HSE06 ΔSCF on r2SCAN+rVV10 geometries gives a surface O atom (bonded to Si, and to Ta of the adsorbate; 0.1 Å above the adsorbate-free surface's top heavy atom) beside the adsorbed product of the step O-Ta(NMe2)4* + H2O → O-Ta(NMe2)3(OH)* + HNMe2 (earlier: Ta(NMe2)5 binds at O-H and loses NMe2 as HNMe2) on low-cristobalite SiO2 (101) facet terminated by single silanols at 4.9/nm² (θ = 0.61 nm⁻²) (remark: its lab check passed, but had no case like this; the product may have lower forms) an O 1s binding energy (referenced to the vacuum level of the adsorbate-free surface, calibrated to one measured line) of 536.69 eV and an O 1s core-level shift with respect to the substrate line of -1.26 eV.